First-principles data

BiSbS3, 2D sheet; PBEsol (remark: doubtful); EA: 5.44 eV
PbHgSeTe (space group P3m1); MACE-MPA-0 (machine-learned potential) (remark: without LO-TO splitting); maximum zone-center phonon frequency (no LO-TO splitting): 118 cm^-1
monoclinic ordered MoS1.75Se0.25 (space group Cm), under biaxial strain of -1.6% in the (100) plane; r2SCAN+D3(BJ); maximum distance from Se to its first-shell neighbors: 2.511 Å; strain perpendicular to the (100) plane: 0.653 %
hexagonal PtAu (space group P-6m2); PBEsol; formation energy: 0.05 eV per atom